First-principles data

Nb₃Au (space group Pm3̄m) | r²SCAN, intrinsic part, bands filled at 300 K | intrinsic spin Hall conductivity calculated with r²SCAN -168 ħ/e S/cm | unconventional spin Hall conductivity (r²SCAN, spin polarisation along the spin flow) 0 ħ/e S/cm
LiZr₂Rh₂CuSn₂ (space group R3m) | r²SCAN+rVV10 | ΔHf -0.71 eV per atom
Mn₂Fe₃Al₃ (space group C2/m) | r2SCAN | magnetic moment per atom 1.60 μB/atom
HfZrNbAl (space group Amm2) | r²SCAN, at 300 K with vibrations | equilibrium volume at 300 K (r2SCAN + phonons) 19.70 Å^3/atom